Calculated properties

Crystal & Space group & Theory & Remark & Energy relative to the composition-weighted average of KNaIn2I4 and KNaIn2Br4 in their P2/m forms [meV per atom] \\
\hline
KNaIn2I3Br & Pm & PBEsol+SOC & doubtful: it includes the strain energy of another functional's geometry & 8.477 \\